Calculations on conduction electrons in tetragonal NbP (I4_1md) with r²SCAN + spin-orbit coupling (remark: The undoped crystal's own electrons and holes change the coefficient by 10 μV/K or more up to 10²⁰ per cm³ at 300 K, up to 10²¹ at 600 K and up to 10²¹ at 900 K, and the second set's often at heavier doping and lower temperature too. Those values hang on the overlap, and on giving electrons and holes the same relaxation time. r2SCAN can close a real gap. HSE06 gives these bands no gap) yield a thermopower S with 1e+18 carriers/cm³ at 600 K of -14 μV/K, a thermopower S with 1e+19 carriers/cm³ at 600 K of -17 μV/K, a thermopower S with 1e+20 carriers/cm³ at 600 K of -42 μV/K and a thermopower S with 1e+21 carriers/cm³ at 600 K of -79 μV/K.
With r²SCAN + spin-orbit coupling, we obtain for conduction electrons in orthorhombic Cu2O3 (Fdd2) (remark: The undoped crystal's own electrons and holes change the coefficient by 10 μV/K or more up to 10¹⁸ per cm³ at 300 K, up to 10²⁰ at 600 K and up to 10²⁰ at 900 K, and the second set's often at heavier doping and lower temperature too. Those values hang on the gap, and on giving electrons and holes the same relaxation time. r2SCAN usually makes a gap too narrow. HSE06 gives these bands a gap of 1.52 eV) a thermopower S with 1e+18 carriers/cm³ at 600 K of -318 μV/K, a thermopower S with 1e+19 carriers/cm³ at 600 K of -330 μV/K, a thermopower S with 1e+20 carriers/cm³ at 600 K of -300 μV/K and a thermopower S with 1e+21 carriers/cm³ at 600 K of -129 μV/K.